Calculated properties

| crystal | case | functional | remark | H–I distance between the reacting atoms in the transition state [Å] | Hf–O distance between the reacting atoms in the transition state [Å] | O–H distance between the reacting atoms in the transition state [Å] | Hf–I distance between the reacting atoms in the transition state [Å] |
|---|---|---|---|---|---|---|---|
| amorphous SiO2 surface with an OH density of 4.1 nm⁻² | reaction O-H* + HfI4 → O-HfI3* + HI at a full inhibitor layer of (dimethylamino)trimethylsilane (bound by SiMe3(NMe2) + H* → SiC3H9* + C2H7N; 2.8 per nm²), 1.45 nm² supercell | r²SCAN+rVV10 | an unconfirmed saddle; one patch of a glass that a learned potential made; the slab has a lower form | 1.83 | 2.07 | 1.27 | 3.84 |